Simulation summary

Compound & Space group & Method & Result \\
\hline
Lu$_{2}$CuPo$_{2}$O$_{6}$(SO$_{4}$)$_{2}$ & P$\bar{1}$ & r2SCAN+U & E_above_hull 0.0 meV atom⁻¹; density 6.28 g/cm3; ΔE$_{f}$ with SOC -1.981 eV/atom \\
SrNi(PO$_{4}$)$_{2}$ & C2/m & r2SCAN+U & modulus of elasticity in shear 56.8 GPa; Young modulus 139 GPa; Poisson ratio 0.23; density 3.92 g/cm3; bulk modulus 76.3 GPa; universal elastic anisotropy index 0.69 \\
Ni$_{5}$Pt$_{7}$ & Cmmm & DFT (r2SCAN) & (ρλ)_max (worst transport axis) 12.6 ×10⁻¹⁶ Ω m²; current spin polarisation P 33 % \\
Sr$_{2}$In$_{3}$Ge & Cm & DFT (r2SCAN) & C11 70.1 GPa; C12 27.2 GPa; C13 18.5 GPa; C22 70.3 GPa; C23 37.3 GPa; C33 63.3 GPa \\
RbNaPtF$_{6}$ & P312 & DFT (r2SCAN) & in-plane (ab) hole effective mass 24 m₀; hole effective mass along the c axis 44 m₀ \\
Pd$_{2}$Cu$_{2}$AgAu$_{2}$ & C2/m & DFT (r2SCAN) & average QTAIM charge of Pd -0.10 e; average QTAIM charge of Cu 0.32 e; average QTAIM charge of Ag 0.16 e; average QTAIM charge of Au -0.30 e \\
Cs$_{2}$CaPu$_{3}$O$_{12}$ & P$\bar{1}$ & DFT (r2SCAN) & E_above_hull 22 meV atom⁻¹; cohesion energy 5.21 eV/atom; density 6.06 g/cm3; ΔE$_{f}$ with SOC -2.673 eV/atom \\
Cu$_{3}$PS$_{4}$ & I$\bar{4}$2m & DFT (r2SCAN) & EFG V$_{zz}$ (P) 0.172 ×10²¹ V/m²; asymmetry parameter η of the P EFG tensor 0.00; EFG V$_{zz}$ (S) 17.9 ×10²¹ V/m²; asymmetry parameter η of the S EFG tensor 0.05; S quadrupolar coupling magnitude 30.0 MHz; highest nuclear quadrupole resonance frequency of sulfur 15.0 MHz \\
Yb2CoOsO6 & P-1 & r2SCAN+U & ⟨V$_{Bader}$⟩(Yb) 13.3 Å3; ⟨V$_{Bader}$⟩(Co) 8.7 Å3; ⟨V$_{Bader}$⟩(Os) 10.7 Å3; ⟨V$_{Bader}$⟩(O) 11.8 Å3 \\
LaRh2Ga2 & I4/mmm & DFT (r2SCAN) & Re(ε) at 633 nm -1.0; imaginary part of the dielectric constant at a wavelength of 633 nm 21 \\
Tl$_{2}$ZnBr$_{3}$Cl & P2$_{1}$/m & r2SCAN+rVV10 shifted to the HSE06 gap & index of refraction for b-polarized light (589 nm) 2.08; refractive index n for 589 nm light polarised nearly normal to the b–c plane 2.10; refractive index at 589 nm at 3° to the c axis 2.17 \\
C6H10N6O4 & P-1 & r2SCAN+rVV10 & effective mass of electrons at an angle of 15° to [11$\bar{1}$] 4.3 m₀; effective mass of electrons at an angle of 23° to [111] 5.2 m₀; effective mass of electrons at an angle of 12° to [1$\bar{1}$0] 16 m₀ \\
K$_{3}$InPu$_{2}$O$_{9}$ & P$\bar{3}$m1 & hybrid DFT (HSE06) & calculated lowest direct bandgap 2.69 eV \\
C$_{14}$H$_{11}$LiO$_{4}$ & P$\bar{1}$ & r2SCAN+rVV10 shifted to the HSE06 gap & refractive index at 589 nm in a direction 38° from the b axis 1.49; refractive index at 589 nm for light polarized at 38° to a 1.92; refractive index at 589 nm at 52° to the c axis 1.98 \\
Na2U3Po6 & C2/m & r2SCAN+rVV10 & 6d-projected local density of states at the Fermi level per eV per uranium atom 0.19; 5f-projected local density of states at the Fermi level per eV per uranium atom 1.18; 6p-projected local density of states at the Fermi level per eV per polonium atom 0.18 \\
CuMgRhO4 & Imma & DFT (r2SCAN) & heat of formation -1.4 eV/atom \\
V$_{12}$MnSi$_{3}$ & Pmmm & DFT (r2SCAN) & 3d orbital population per V atom (occupied states) 4.0; vanadium 3d band centre (filled states only, Fermi level at zero) -1.64 eV; 3d orbital population per Mn atom (occupied states) 5.8; manganese 3d band centre (filled states only, Fermi level at zero) -2.22 eV; 3p orbital population per Si atom (occupied states) 3.2; silicon 3p band centre (filled states only, Fermi level at zero) -3.63 eV \\
Ti3Rh4Zn & P4/mmm & DFT (r2SCAN) & average QTAIM charge of Ti 1.50 e; average QTAIM charge of Rh -1.19 e; average QTAIM charge of Zn 0.27 e \\
BaZn$_{5}$Ga$_{7}$ & Imm2 & DFT (r2SCAN) & EFG V$_{zz}$ (Ba) -1.20 ×10²¹ V/m²; asymmetry parameter η of the Ba EFG tensor 0.47; Ba quadrupolar coupling magnitude 6.86 MHz; highest nuclear quadrupole resonance frequency of barium 3.56 MHz \\
Mg2Ni7Al12 & P-6 & DFT (r2SCAN) & R at λ = 450 nm 52 %; R at λ = 550 nm 52 %; R at λ = 633 nm 57 %; R at λ = 650 nm 58 % \\
Sr$_{2}$Pd$_{6}$BiP & Pmmn & DFT (r2SCAN) & ⟨V$_{Bader}$⟩(Sr) 19.1 Å3; ⟨V$_{Bader}$⟩(Pd) 22.0 Å3; ⟨V$_{Bader}$⟩(Bi) 28.2 Å3; ⟨V$_{Bader}$⟩(P) 15.2 Å3 \\
BaEr$_{2}$Se$_{4}$ & Pnma & r2SCAN+rVV10 & minimum Er–Se interatomic distance 2.79 Å; minimum Ba–Se interatomic distance 3.29 Å \\
Rh2InGa & P4/mmm & DFT (r2SCAN) & volume-normalized absorption cross section of a small nanosphere in water (400–700 nm) 18 μm²/μm³; volume-normalized absorption cross section of a small nanosphere in water (700–1350 nm) 6.8 μm²/μm³ \\
CaMg14Ti & Pm & DFT (r2SCAN) & EFG V$_{zz}$ (Ca) -1.10 ×10²¹ V/m²; asymmetry parameter η of the Ca EFG tensor 0.93; Ca quadrupolar coupling magnitude 1.09 MHz; highest nuclear quadrupole resonance frequency of calcium 0.212 MHz; EFG V$_{zz}$ (Ti) -1.36 ×10²¹ V/m²; asymmetry parameter η of the Ti EFG tensor 0.07 \\